r²SCAN+rVV10//rev-vdW-DF2 run on breakup of adsorbed Al(CH3CH(CH2)CH3)F into surface-bound AlF and CH3CH(CH2)CH3 fragments on the Al/Ir-terminated (110) face of IrAl (remark: this method puts whole depositions too far uphill) finished: ΔE of reaction with adsorbates at infinite separation = -0.14 eV
RPBE//rev-vdW-DF2 run on Al(CH3)3Br(ads) → Al(CH3)3(ads) + Br(ads) on Al-terminated Al3Ta(110) (remark: this method puts whole depositions too far uphill) finished: ΔE of reaction with adsorbates at infinite separation = -0.21 eV
PBE0-D3(BJ) on r²SCAN+rVV10 geometries run on BSG oxide with a 4:15 B-to-Si atomic ratio (simulation cell Si30B8O72), reaction Si-O + H2O → Si-OH + H-O of one molecule with one Si-O bond, lowest identified by screening such bonds (remark: the same calculation in r2SCAN+rVV10 missed its lab check on reaction energies; the glass is a bond-switching model) finished: E(product) − E(empty glass) − E(free molecule) = -0.75 eV
rev-vdW-DF2 run on reaction SiH4* + Br* → SiH3* + HBr* on Si-terminated ZrSi2(021) (axes c < a < b) (remark: not checked against measurements) finished: ΔE of reaction with adsorbates at infinite separation = 0.68 eV